formula  space group  system  theory  remark  shortest Si–N bond length at peak stress among bonds present in the unstrained crystal [Å]  d_max(Si–N) at peak stress over pairs that are neighbors at zero strain [Å]  shortest Si–O bond length at peak stress among bonds present in the unstrained crystal [Å]  d_max(Si–O) at peak stress over pairs that are neighbors at zero strain [Å]
Si2N2O  Cmc2_1, No. 36  sinoite-type, axes ordered c < b < a, [100] uniaxial tension, transverse and shear stresses relaxed  r²SCAN  past the first instability in r2SCAN  1.73  1.99  1.88  1.88